Ti₆TlSn (Pm3̄, #200) | r²SCAN | ΔHf: -0.20 eV atom⁻¹
BiIn3Te2 (I4/mmm), (112) surface | r2SCAN+rVV10 | electron work function: 4.36 eV
perovskite potassium trifluoromagnesate (Pm3̄m, #221) | r²SCAN | ΔHf: -3.58 eV atom⁻¹
ferric orthophosphate (Cmcm, #63) | HSE06 | computed minimum direct band gap: 3.45 eV | mass per unit volume: 3.84 g/cm3 | ΔE vs. competing phases: 41 meV/atom [observed: density = 3.84 g/cm³ (ε, metastable high-pressure polymorph)]
monoclinic indium orthoniobate(010) slab | r²SCAN | surface energy: 0.90 J m-2
GaAl₇N₈ (Cm, #8), substitutional zinc on the aluminum site | the study of a defect (r2SCAN, along one configuration coordinate) | defect luminescence FWHM at 300 K: 0.47 eV | Huang–Rhys parameter S of the defect center: 6.4
Mg₃ZnTe₄(230) slab (Pmn2₁, #31) | r²SCAN | surface energy: 0.32 J m-2
SnGe₄Te₄Se (R3m, #160), substitutional arsenic on the tellurium site | derived from HSE06, and from a hydrogen-like model (on r2SCAN's band mass), and from the study of a defect (r2SCAN, against HSE06's band edges) | formation energy ΔEf of the ionised As dopant at the VB maximum: 0.56 eV
Li₂ZnGeTe₄ (I4̄, #82) | r²SCAN | incompressibility: 29 GPa
Ba₂BiNbO₆(112̄0) slab (R3̄, #148) | r²SCAN (remark: may be polar) | surface energy: 1.10 J m-2
Sc₂OsSi (Fm3̄m, #225) | r2SCAN+rVV10 | average volume per atom: 16.7 Å^3/atom
Y₂₄Al₇RuO₄₈ (P1, #1) | r²SCAN | average volume per atom: 13.1 Å^3/atom
A15 Ta₃Sn(110) slab | r2SCAN+rVV10 | surface energy: 2.52 J m-2
Ta3Rh (Pm-3n), (221) surface | r²SCAN | surface energy: 3.05 J m-2
Nb₃AlC(001) slab (Pm3̄m, #221), slab: large | r²SCAN | ΔE_H* (r2SCAN): -0.68 eV
PrMgGe (P4/nmm), (111) surface | r²SCAN | electron work function: 3.74 eV
AgCd₂GaS₄ (I4̄2m, #121) | r²SCAN | ΔHf: -0.72 eV atom⁻¹
scandium pyrosilicate (P2₁/c, #14) | r²SCAN (remark: with most of the surface rearranged) | elongation of the crystal's equilibrium form: 1.16 | equilibrium morphology flatness: 1.165 | Wulff area fraction of the main facet family: 29 % | Wulff-shape surface energy Σγ_hkl A_hkl/ΣA_hkl: 1.17 J m-2 | 5 nm particle formation energy: -3.264 eV atom⁻¹ | Wulff crystal sphericity: 0.91
Au₅In (R32, #155) | r²SCAN | G: 18 GPa | tensile modulus: 53 GPa
NaBa16Cu31O32 (C2/m) | r²SCAN | ΔHf: -1.51 eV atom⁻¹
FeCo₇ (Fm3̄m, #225), dilute Cu dopant | r²SCAN | enthalpy of solution of Cu: 0.30 eV | Cu solution enthalpy at saturation: 0.30 eV | change in supercell volume due to one Cu atom: -0.4 Å3 | ΔH_sol(saturation) − ΔH_sol(elemental reference): 0.00 eV
BaMg₂Au₃(213̄1) slab (P6/mmm, #191) | r²SCAN | surface energy: 0.69 J m-2
MnCo₃Ge₂ (P3̄m1, #164) | r²SCAN | average formation energy E_f for a vacancy set: 0.45 eV
VMn₃P₄(101) slab (Pm, #6) | PET-MAD | non-dissociative H₂ adsorption energy for structures optimised and evaluated with a machine-learning interatomic potential: -0.53 eV